| Crystal | Case | Theory | Remark | Adsorption energy before reaction (negative if bound) [eV] | Reaction energy (from the separated reactants to the separated products) [eV] | Reaction energy (from the separated reactants to the adsorbed products, before desorption) [eV] | Desorption energy of the gaseous product [eV] |
|---|---|---|---|---|---|---|---|
| OH-terminated α-cristobalite SiO2(101) with 4.9 OH nm⁻² as single silanols | reaction O-Sn(NMe2)3* + H2 → O-SnH(NMe2)2* + HNMe2 (co-reactant's ligand exchange; following O-H* + Sn(NMe2)4 → O-Sn(NMe2)3* + HNMe2; the grafted Sn is bonded to one O of the surface), in-plane supercell area of 1.63 nm² | HSE06-D3(BJ)//r2SCAN+rVV10 with a CCSD(T) cluster correction | not checked against measurements | -0.11 | 0.01 | -0.51 | 0.51 |